Simulation summary

| compound | case | method | remark | C_Q (e²qQ/h) of ¹¹⁵In [MHz] |
|---|---|---|---|---|
| a-InGaZnO4 (low density, 5.24 g/cc) | In atom (bonded to 5 O; 2.56 Å from the defect) at an O vacancy holding one H (charge -1; as H on metal; the missing O was bonded to 2 In and 1 Ga; nearest metals In at 1.6 Å, In at 2.0 Å, In at 2.9 Å, In at 3.5 Å and Ga at 3.5 Å) | LAK on r2SCAN geometries | such values missed their lab check, which had only other elements; a learned potential made the glass; metals trap two of the electrons, and in HSE06 such forms are almost never as stable as charge +1 | 335 |